Computed values

C vacancy with N in place of Si beside it near the interface of SiO2 on the polar faces of 4H-SiC, 3.8 Å into the 4H-SiC from interface 1, the Si face, (0001), of 4H-SiC against SiO2
functional: HISS
remark: one site in one model; the defect moves or rebonds away from this site; includes a wider rearrangement of the stack; a broken-symmetry spin state; the same calculation in HSE06 missed its lab check
trap energy E$_{T}$ − E$_{V}$ for the 0/-1 transition, with E$_{V}$ of 4H-SiC: 2.09 eV